Calculations on a C atom (in C4H10O3P; bonded to 2 H and 2 C; C-C 1.52 Å) of reacted BuPO3H2 (split into C4H10O3P (on Si) and H (on O)) on dehydrated a-SiO2 (strained, exposed Si sites, 1.4 free OH nm⁻²) (at a coverage of 0.69/nm²) with HSE06 ΔSCF on r²SCAN+rVV10 geometries (remark: not checked against measurements; one small patch, and a learned potential made the glass; the surface is metastable, as it has a lower form; other products may be lower) yield a core-level C 1s binding-energy shift (relative to C bonded to 2 H and 2 C in gaseous BuPO3H2, 1.52 and 1.52 Å from its heavy neighbours) of 0.01 eV. With r²SCAN+rVV10, we obtain for the etch reaction TiO2(s) + 4 CH3OH(g) → Ti(OCH3)4(g) + 2 H2O(g) of bulk TiO2 in P42/mnm an overall reaction energy per removed atom of 0.90 eV. Calculations on Hf0.5Zr0.5O2 in the monoclinic P21/c phase with cation-site fractions of 12.5% Al and 6.25% Ti and a compensating O-site vacancy fraction of 3.12% (relaxed lattice parameters and positions (zero stress), one Hf13Zr13Al4Ti2O62 SQS, no configurational averaging) with PBEsol (remark: not checked against measurements) yield an ε∞ (mean) of 5.00. With r²SCAN, we obtain for a Ga atom (bonded to 4 O; 3.00 Å from the defect) at interstitial H (charge -1; as H on metal; nearest metals Zn at 1.6 Å, In at 2.1 Å, Ga at 2.3 Å, Ga at 2.9 Å and Ga at 3.0 Å) in amorphous InGaZnO4 quenched at 270 K/ps (remark: such values missed their lab check; a learned potential made the glass; usually not the lowest form at this charge) a ⁷¹Ga NMR quadrupolar coupling parameter C_Q of -21.3 MHz and an EFG asymmetry parameter η of 0.55.